Calculated properties

## WMoSSe3 (space group P3m1)
GFN1-xTB (tight binding) results
calculated VBM–CBM gap: 0.85 eV

## PbCdCs2F6 (space group Fm-3m)
DFT-LDA results
E_f: -2.79 eV per atom

## IrTiO4 (space group Cmmm), +5.4% [010]/[100] shear strain
DFT (PBE) results
mean nearest-neighbour distance: 1.989 Å
shortest center-to-vertex distance in the O coordination polyhedron: 1.987 Å
maximum distance from O to its first-shell neighbors: 2.001 Å

## Os2Si3 (space group Pbcn), +3% (001) biaxial strain
r2SCAN meta-GGA results
me*: 0.46 mₑ

## HgPbSeTe (space group R3m), at 0.5 GPa
PET-OMAD-S (machine-learned potential) results
volume per atom: 27.4 A^3/atom

## Pb3C2Ge (space group P3m1)
PET-OMAD-S (machine-learned potential) results
arithmetic mean of the Voigt and Reuss shear moduli: 19.74 GPa
Young's modulus (Voigt–Reuss–Hill average): 53.58 GPa
elastic stiffness constant C11: 86.65 GPa
elastic stiffness constant C12: 45.46 GPa
elastic stiffness constant C13: 51.22 GPa
elastic stiffness constant C33: 95.35 GPa

## Mg2ZrTiO6 (space group P4/mmm)
DFT (PBEsol) results
E_f: -2.55 eV per atom

## NbSeTe, two-dimensional crystal
DFT (PBEsol) results
mean nearest-neighbour distance: 2.645 Å
distance between the outermost atomic planes: 3.672 Å
unit-cell parameter a: 3.499 Å
b: 6.132 Å
average nearest-neighbor distance at the 8-coordinate Nb site: 2.852 Å

## MgZn2O3 (space group P3m1), +3% biaxial strain in the (0001) plane, other dimensions held
DFT (PBE) results
hole effective mass (harmonic mean over directions): 0.793 mₑ
energy difference ΔE with respect to the unstrained lattice: 18.46 meV atom⁻¹
avg. in-plane stress (+ = tension): 7.718 GPa

## InNO4 (space group P3_221), -3% strain along [11-20], no Poisson relaxation
DFT (PBE) results
energy difference ΔE with respect to the unstrained lattice: 5.362 meV atom⁻¹
longitudinal stress in uniaxial tension (+) or compression (−): -5.071 GPa

## ordered AlAs0.5Sb0.5 (space group P-4m2)
DFT (PBE) results
volume per atom: 21.1 A^3/atom

## Mg4PCl5 (space group P-62m)
r2SCAN meta-GGA results
volume per atom: 24.2 A^3/atom